{"formula": "Ti3C2O", "sg": "C2/m", "xc": "r2SCAN", "theoretical band gap E_g [eV]": 0.0}
{"formula": "WTi2SiC4", "sg": "P3m1", "xc": "HSE12s", "theoretical band gap E_g [eV]": 0.0}
{"formula": "Ge2H6O2S", "sg": "Cmcm", "xc": "evGW0@r2SCAN", "theoretical band gap E_g [eV]": 5.6}
{"formula": "Cs2RbCoO6", "sg": "Fm-3m", "xc": "LDA", "remark": "doubtful: the run may have ended in a false, metastable or unconverged electronic or spin state", "theoretical band gap E_g [eV]": 0.0}
{"formula": "tripotassium hexafluoroaluminate", "sg": "Fm-3m", "case": "+2% equibiaxial strain in (001), other strain components zero", "xc": "evGW@r2SCAN", "theoretical band gap E_g [eV]": 11.6}
{"formula": "Pb2Ag2Bi2Se3S3", "sg": "Pm", "xc": "TASK", "theoretical band gap E_g [eV]": 1.7}
{"formula": "C28H22O2S4", "sg": "P2_1/c", "case": "under 0.5 GPa pressure", "xc": "RS-DDH", "theoretical band gap E_g [eV]": 2.0}
{"formula": "Y2FeC", "sg": "Immm", "case": "no spin", "xc": "PBEsol", "theoretical band gap E_g [eV]": 0.0}
{"formula": "tungsten diarsenide", "sg": "Cmc2_1", "case": "-1.5% strain applied along the [001] axis", "xc": "LDA", "theoretical band gap E_g [eV]": 0.0}
{"formula": "PbMoF6", "sg": "P312", "case": "+3% uniaxial strain along [0001]", "xc": "HSE06", "theoretical band gap E_g [eV]": 2.1}
{"formula": "GeSiO4", "sg": "P-42_1m", "case": "biaxially strained by -0.8% in the (100) plane", "xc": "HSE06@PBE", "theoretical band gap E_g [eV]": 5.1}
{"formula": "Ni6Al5Si", "sg": "Cmmm", "xc": "BLYP", "theoretical band gap E_g [eV]": 0.0}
{"formula": "C40 chromium disilicide", "sg": "P6_222", "case": "biaxially strained by +0.75% in the (0001) plane", "xc": "LC-ωPBE", "theoretical band gap E_g [eV]": 5.9, "measured": "unstrained CrSi2 (C40, P6222): band gap = 0.35 eV (single crystal)"}
{"formula": "Ti3RuZn2", "sg": "I4/mmm", "case": "I4/mmm configuration, 56% heteroatomic pairs", "xc": "HSE06", "theoretical band gap E_g [eV]": 0.0}
{"formula": "Ru7Rh2Ni", "sg": "P3m1", "case": "biaxially strained by -1.5% in the (0001) plane", "xc": "HSE06", "theoretical band gap E_g [eV]": 0.0}
{"formula": "Pb2H4O2SSe", "sg": "Pc", "xc": "HSE06", "theoretical band gap E_g [eV]": 1.7}
{"formula": "NbW2Re4", "sg": "I4mm", "xc": "MS-PBEl", "theoretical band gap E_g [eV]": 0.0}
{"formula": "Mn5Si2Al", "sg": "I4/mmm", "xc": "rVV10", "theoretical band gap E_g [eV]": 0.0}
{"formula": "H6InGaN2F6", "sg": "Cm", "case": "biaxially strained by -2% in the (001) plane", "xc": "HSE06@PBE", "theoretical band gap E_g [eV]": 6.8}
{"formula": "ScGaN2", "sg": "P3m1", "case": "under 6 GPa pressure", "xc": "GLLB-SC", "theoretical band gap E_g [eV]": 4.0}
{"formula": "CaMg2S3", "sg": "Immm", "xc": "r2SCAN", "theoretical band gap E_g [eV]": 3.5}
{"formula": "Sr10N4SeS3", "sg": "P1", "xc": "HSE06", "theoretical band gap E_g [eV]": 1.6}
{"formula": "Au3Cu3P2S8", "sg": "P1", "case": "lattice fixed to that of Ag3Cu3P2S8", "xc": "PBEsol", "theoretical band gap E_g [eV]": 1.1}
{"formula": "AlIn2Se3", "sg": "P1", "case": "+2.4% strain applied along the [010] axis", "xc": "GW (G0W0 from r2SCAN)", "theoretical band gap E_g [eV]": 1.9}